We ran HSE06 on I on Se's site in monoclinic As2Se3 (P21/c) (on the 4e site with 2 As neighbours at a mean 2.43 Å) and found that its shortest I–As bond length, q = +1 is 2.64 Å, its off-centre displacement of the I atom at charge +1 is 0.19 Å, its shortest I–As bond length, q = 0 is 2.65 Å, its off-centre displacement of the I atom at charge 0 is 0.39 Å, its shortest I–As bond length, q = -1 is 2.63 Å and its off-centre displacement of the I atom at charge -1 is 0.46 Å.